DFT-r2SCAN gives Sr2ZnGeS5 [Pca2_1, no. 29] a formation energy per atom of -1.5 eV atom⁻¹.
r²SCAN+rVV10 predicts that Ti2Ni4P3 [P21/m] has a formation energy per atom of -0.9 eV atom⁻¹.